Simulation summary

Formula; System; Method; Remark; Shortest edge length of the pseudo-cubic unit cell [Å]; Second-longest pseudocubic lattice parameter [Å]; Maximum pseudocubic lattice parameter [Å]
Si-substituted Pbca ZrO2 (antipolar orthorhombic), Si/(all cations) = 6.25%; epitaxially strained to the (001) plane of the polar phase at -1% biaxial strain, in its own lowest-energy orientation, single Zr30Si2O64 SQS; r²SCAN; not checked against measurements; 5.009; 5.084; 5.275